## C13H15N2O5PS [P-1]
r2SCAN + spin-orbit coupling results
valence-band spin splitting: 0.00 meV
valence-band linear Rashba/Dresselhaus spin-splitting coefficient: 0.00 eV Å
energy separation of the spin-split conduction bands: 0.00 meV
conduction-band spin-splitting constant α: 0.00 eV Å

## Ce4Rh12Si [Im-3m]
DFT (r2SCAN) results
absorption cross section per unit volume of a small sphere in water from 400 to 700 nm: 11 μm²/μm³
absorption cross section per unit volume of a small sphere in water from 700 to 1350 nm: 5.1 μm²/μm³

## MgHfSe3 [Cmc21]
r2SCAN + spin-orbit coupling results
valence-band spin splitting: 10 meV
energy separation of the spin-split conduction bands: 10 meV

## Ti2PdC [Cmcm]
DFT (r2SCAN) results
electronic density of states at the Fermi level N(EF): 0.71 per eV per atom

## TiMo3 [Immm]
DFT (r2SCAN) results
interband contribution to ε2 at 3 eV: 21
interband contribution to ε2 at 5 eV: 17

## Ta6W5Cr [Immm]
DFT (r2SCAN) results
absolute local spin moment on Cr including SOC: 2.30 μ_B

## CaCuZnGa2 [I-4m2]
DFT (r2SCAN) results
N_3d(EF) of Ca in states/(eV·Ca atom): 0.41
N_3d(EF) of Cu in states/(eV·Cu atom): 0.13
N_3d(EF) of Zn in states/(eV·Zn atom): 0.017
N_4s(EF) of Ga in states/(eV·Ga atom): 0.050
N_4p(EF) of Ga in states/(eV·Ga atom): 0.55

## LuMn6Sn6 [P6/mmm]
DFT (r2SCAN) results
stiffness coefficient c11: 123 GPa
stiffness coefficient c12: 22.6 GPa
stiffness coefficient c13: 33.6 GPa
stiffness coefficient c33: 172 GPa
stiffness coefficient c44: 45.6 GPa